First-principles data

With rVV10, we obtain for a sheet of MnSn2O2Cl2 (C2/m) (1 layer) (remark: not the ground state) an electron affinity of 3.8 eV.
With r2SCAN+D3(BJ)-ATM, we obtain for a GaIn2P2As(010) slab (#8) (8.2 Å film) an electron affinity of 3.8 eV.
With TASK, we obtain for the (11-20) surface of AuAlS2 (R-3m) (12.3 Å film) an electron affinity of 3.2 eV.
Calculations on a MgBa2F6(100) slab (#139) (6.0 Å film) with WC yield an electron affinity of 1.0 eV.
Calculations on the (100) surface of CsRbCaCl4 (I4mm) (10.6 Å film) with PBEsol yield an electron affinity of 1.3 eV.
Calculations on a Sn3CdSe4(10-10) slab (#166) (4.8 Å film) with WC (remark: doubtful: the cells may differ in a second way, such as a distortion that only some of them made, so their differences needn't come from the stated change) yield an electron affinity of 4.1 eV.
With r2SCAN+rVV10, we obtain for a MgSO4(110) slab (#141) (9.3 Å film) an electron affinity of 2.3 eV.
With r2SCAN+rVV10, we obtain for a 2D form of Pd2SeS3 (#7) (2 layers) an electron affinity of 4.7 eV.
With r2SCAN, we obtain for the (001) surface of ZnO2 (Pa-3) (4.9 Å film) an electron affinity of 3.1 eV.
With mBEEF, we obtain for the (010) surface of InGa2BAs4 (Cm) (5.9 Å film) an electron affinity of 5.0 eV.
With HISS, we obtain for a 2D form of MnMg2Cl6 (#12) (1 layer) an electron affinity of 2.5 eV.
Calculations on the (11-20) surface of Sc4C2SSe (P-6m2) (3.4 Å film) with LDA yield an electron affinity of 3.3 eV.
With r2SCAN+D4, we obtain for a 2D form of AlPS4 (#12) (2 layers) an electron affinity of 3.9 eV.
With HSE06, we obtain for an InMnCsCl6(11-20) slab (#149) (9.8 Å film) an electron affinity of 3.5 eV.
Calculations on an In4RbI5(110) slab (#87) (7.7 Å film) with rVV10 yield an electron affinity of 3.0 eV.
Calculations on an In2S3(100) slab (#11) (12.4 Å film) with PBEsol yield an electron affinity of 5.7 eV.